Calculated properties

mBEEF run on AlCrFeHf (space group #216) (remark: doubtful) finished: electron effective mass = 1.60 electron masses
DFT (LDA) run on A15 AlMo3 (space group #223), Al-site In, 1 in every 8 substituted finished: density of states within about 0.4 eV of the Fermi level = 0.457 states/eV per atom
hybrid DFT (HSE06) run on Ge3Mo12Pt (space group #47), neutral Mo vacancy (site 3 of 5), simulation box of 32 atoms finished: density of states within about 0.4 eV of the Fermi level = 0.510 states/eV per atom
DFT-PBEsol run on Au6CrPd5 (space group #71) (remark: not the ground state; without LO-TO splitting) finished: highest zone-center phonon = 202 cm⁻¹